Simulation summary

Q: What does r²SCAN+rVV10 give for the reaction O-H* + Hf(MeCp)2Me(OMe) → O-Hf(MeCp)2Me* + MeOH (Hf(MeCp)2Me(OMe) = methoxo(methyl)bis(methylcyclopentadienyl)hafnium) at a full inhibitor layer of (dimethylamino)trimethylsilane (bound by SiMe3(NMe2) + H* → SiC3H9* + C2H7N; 2.8 per nm²), less one molecule per cell, on a-SiO2 with a surface OH coverage of 4.1 per nm² (1.45 nm² cell) (remark: an unconfirmed saddle; one patch of a glass that a learned potential made; the slab has a lower form)?
A: The reacting H-O distance at the transition state (shorter of two) is 1.12 Å, the reacting H-O distance at the transition state (longer of two) is 1.28 Å, the reacting Hf-O distance at the transition state (shorter of two) is 2.13 Å and the reacting Hf-O distance at the transition state (longer of two) is 2.63 Å.